| Crystal | Symmetry | Functional | γ (r2SCAN) [mJ/(mol K²)] |
|---|---|---|---|
| CdNi2Er2 | P4/mbm | r2SCAN with the coupling to phonons | 12.45 |